Simulation summary

HSE06 ΔSCF on r2SCAN+rVV10 geometries run on α-cristobalite SiO2(101) with 4.9 single silanols per nm², Si atom (in a molecule with no bond to the surface; bonded to 2 H and 2 N) of intact adsorbed SiH2(NMe2)2, coverage 0.61 per nm² (remark: its lab check passed, but had no case like this) finished: Si 2p3/2 BE (vs. E_vac of the adsorbate-free surface, one-point calibration to experiment) = 106.88 eV, ΔE_B(Si 2p3/2) relative to the substrate line = -1.81 eV
RPBE ΔSCF on r2SCAN+rVV10 geometries run on Cu(111) (clean surface), Si atom (bonded to N and 3 C) of intact adsorbed SiMe3(NH2), adsorption density 1.14 nm⁻² (remark: its lab check passed, but had no case like this; the hole is probably overscreened in this small cell) finished: Si 2p3/2 BE (vs. E_F, one-point calibration to experiment) = 101.17 eV
r2SCAN ΔSCF on r2SCAN+rVV10 geometries run on β-Si3N4(0001) with 6.0 NH2 and 6.0 NH per nm², Si atom (in C4H12N2Si; bonded to 2 N, and to N of the surface) of the adsorbed product of the step N-SiH(NMe2)2* + H → N-Si(NMe2)2* + H2 (earlier: SiH(NMe2)3 binds at N-H and loses NMe2 as HNMe2), coverage 0.67 per nm² (remark: its lab check passed, but had no case like this; the product may have lower forms) finished: Si 2p3/2 BE (vs. E_vac of the adsorbate-free surface, one-point calibration to experiment) = 104.73 eV, ΔE_B(Si 2p3/2) relative to the substrate line = 0.06 eV, initial-state contribution to the substrate-referenced silicon 2p3/2 binding-energy shift = 0.08 eV, final-state component of the Si 2p3/2 CLS (referenced to the substrate line) = -0.02 eV
PBEsol ΔSCF on r2SCAN+rVV10 geometries run on pristine monoclinic ZrO2(-111), Si atom (in C2H6ClSi; bonded to 2 C and Cl, and to O of the surface) of reacted SiMe2Cl2 (split into C2H6ClSi (on O and Zr) and Cl (on Zr)), adsorption density 0.75 nm⁻² (remark: its lab check passed, but had no case like this; other products may be lower) finished: Si 2p3/2 BE (vs. E_vac of the adsorbate-free surface, one-point calibration to experiment) = 106.89 eV
r2SCAN ΔSCF on r2SCAN+rVV10 geometries run on Si0.5Ge0.5(100)-(2×1), with one H on each dimer atom, surface Si atom (bonded to Si and 2 Ge, and to Ti of the adsorbate; 0.1 Å above the adsorbate-free surface's top heavy atom) beside the adsorbed product of the step Si-H* + Ti(NMe2)4 → Si-Ti(NMe2)3* + HNMe2, coverage 0.82 per nm² (remark: its lab check passed, but had no case like this; one random arrangement of the alloy; the product may have lower forms) finished: Si 2p3/2 BE (vs. E_vac of the adsorbate-free surface, one-point calibration to experiment) = 103.54 eV, ΔE_B(Si 2p3/2) relative to the substrate line = -0.41 eV, initial-state contribution to the substrate-referenced silicon 2p3/2 binding-energy shift = -0.42 eV, final-state component of the Si 2p3/2 CLS (referenced to the substrate line) = 0.01 eV
r2SCAN ΔSCF on r2SCAN+rVV10 geometries run on Co(0001) (clean surface), Si atom (in C5H16NSi2; bonded to N and 2 C, and to Co of the surface) of reacted SiMe3(NHSiMe3) (split into C5H16NSi2 (on Co) and CH3 (on Co)), adsorption density 0.68 nm⁻² (remark: its lab check passed, but had no case like this; other products may be lower) finished: Si 2p3/2 BE (vs. E_F, one-point calibration to experiment) = 99.80 eV
r2SCAN ΔSCF on r2SCAN+rVV10 geometries run on pristine monoclinic HfO2(-111), Si atom (bonded to 2 H and 2 N, and to O of the surface) of intact adsorbed SiH2(NHtBu)2, adsorption density 0.76 nm⁻² (remark: its lab check passed, but had no case like this; at best metastable, as a reacted form is lower) finished: Si 2p3/2 BE (vs. E_vac of the adsorbate-free surface, one-point calibration to experiment) = 106.81 eV
RPBE ΔSCF on r2SCAN+rVV10 geometries run on bare C54-TiSi2(001), surface Si atom (bonded to H, Si and 4 Ti; level with the adsorbate-free surface's top heavy atom) beside reacted H2Se (split into HSe (on Si and Ti) and H (on Si and Ti)), coverage 0.64 per nm² (remark: its lab check passed, but had no case like this; the thin slab distorts; the surface is metastable, as it has a lower form; other products may be lower) finished: Si 2p3/2 BE (vs. E_F, one-point calibration to experiment) = 99.56 eV, ΔE_B(Si 2p3/2) relative to the substrate line = 0.48 eV
PBEsol ΔSCF on r2SCAN+rVV10 geometries run on 0.25 ML O(fcc)/Ir(111)-(2×2), Si atom (in C2H6ClSi; bonded to 2 C and Cl, and to O of the surface) of reacted SiMe2Cl2 (split into C2H6ClSi (on Ir and O) and Cl (on Ir)), adsorption density 0.98 nm⁻² (remark: its lab check passed, but had no case like this; other products may be lower) finished: Si 2p3/2 BE (vs. E_F, one-point calibration to experiment) = 100.62 eV
HSE06 ΔSCF on r2SCAN+rVV10 geometries run on hydrogen-passivated Si(110) surface with one H per outermost Si atom, surface Si atom (bonded to 3 Si, and to O of the adsorbate; 0.2 Å above the adsorbate-free surface's top heavy atom) beside reacted RuO4 (split into HO3Ru (with H from the slab, on Si) and O (on Si)), adsorption density 0.80 nm⁻² (remark: its lab check passed, but had no case like this; other products may be lower) finished: Si 2p3/2 BE (vs. E_vac of the adsorbate-free surface, one-point calibration to experiment) = 104.70 eV, ΔE_B(Si 2p3/2) relative to the substrate line = 0.74 eV
RPBE ΔSCF on r2SCAN+rVV10 geometries run on pristine CoSi2(111) terminated by a complete Si–Co–Si triple layer, surface Si atom (bonded to 3 Co and 2 Si, and to I of the adsorbate; 0.1 Å below the adsorbate-free surface's top heavy atom; one of 2 alike) beside intact adsorbed SiI4, adsorption density 0.91 nm⁻² (remark: its lab check passed, but had no case like this; at best metastable, as a reacted form is lower) finished: Si 2p3/2 BE (vs. E_F, one-point calibration to experiment) = 99.15 eV, ΔE_B(Si 2p3/2) relative to the substrate line = -0.35 eV
PBEsol ΔSCF on r2SCAN+rVV10 geometries run on bare, unpassivated NiSi(010) (space group No. 62, Pnma setting, b shortest), surface Si atom (bonded to 3 Ni, and to N of the adsorbate; 0.3 Å above the adsorbate-free surface's top heavy atom) beside intact adsorbed Ta(NtBu)(NEt2)3, adsorption density 0.44 nm⁻² (remark: its lab check passed, but had no case like this; the thin slab distorts; the surface is metastable, as it has a lower form) finished: Si 2p3/2 BE (vs. E_F, one-point calibration to experiment) = 100.16 eV, ΔE_B(Si 2p3/2) relative to the substrate line = 0.40 eV
HSE06 ΔSCF on r2SCAN+rVV10 geometries run on 4H-SiC slab with a bare (11-20) face, surface Si atom (bonded to 3 C, and to Cl of the adsorbate; level with the adsorbate-free surface's top heavy atom) beside reacted HCl (split into Cl (on Si) and H (on C)), adsorption density 0.93 nm⁻² (remark: other products may be lower) finished: Si 2p3/2 BE (vs. E_vac of the adsorbate-free surface, one-point calibration to experiment) = 105.66 eV, ΔE_B(Si 2p3/2) relative to the substrate line = 0.09 eV
r2SCAN ΔSCF on r2SCAN+rVV10 geometries run on W(110) (clean surface), Si atom (in C8H21N2Si; bonded to 2 H and 2 N, and to 2 W of the surface) of reacted SiH2(NEt2)2 (split into C8H21N2Si (on W) and H (on W)), adsorption density 0.67 nm⁻² (remark: its lab check passed, but had no case like this; other products may be lower) finished: Si 2p3/2 BE (vs. E_F, one-point calibration to experiment) = 100.69 eV
PBEsol ΔSCF on r2SCAN+rVV10 geometries run on amorphous Al2O3 with 7.2 OH per nm², Si atom (bonded to 4 O) of intact adsorbed Si(OEt)4, coverage 0.45 per nm² (remark: its lab check passed, but had no case like this; one small patch, and a learned potential made the glass; the surface is metastable, as it has a lower form) finished: Si 2p3/2 BE (vs. E_vac of the adsorbate-free surface, one-point calibration to experiment) = 108.08 eV
r2SCAN ΔSCF on r2SCAN+rVV10 geometries run on bare Al(111), Si atom (in Cl5Si2; bonded to 3 Cl and Si) of reacted Si2Cl6 (split into Cl5Si2 (on Al) and Cl (on Al)), coverage 0.91 per nm² (remark: its lab check passed, but had no case like this; other products may be lower; a charge-transfer final state, so the main line may lie higher) finished: Si 2p3/2 BE (vs. E_F, one-point calibration to experiment) = 102.39 eV
PBEsol ΔSCF on r2SCAN+rVV10 geometries run on (2×2)-O/Ru(0001) (0.25 ML, hcp hollow), Si atom (bonded to H, and to O and 2 Ru of the surface) of intact adsorbed SiH2, adsorption density 0.99 nm⁻² (remark: its lab check passed, but had no case like this; a bond of the surface opens) finished: Si 2p3/2 BE (vs. E_F, one-point calibration to experiment) = 99.73 eV
r2SCAN ΔSCF on r2SCAN+rVV10 geometries run on fluorinated bixbyite In2O3(111) with a bridging fluorine density of 3.4 × 10¹⁴ cm⁻², Si atom (in C3H9Si; bonded to 3 C, and to F of the surface) of reacted SiMe3Cl (split into C3H9FSi (with F from the slab, with no bond to the surface) and Cl (on In)), adsorption density 0.56 nm⁻² (remark: its lab check passed, but had no case like this; other products may be lower) finished: Si 2p3/2 BE (vs. E_vac of the adsorbate-free surface, one-point calibration to experiment) = 107.19 eV